compound	space group	method	CBM effective mass [m₀]
MgCd2S3	P3m1	r²SCAN	0.20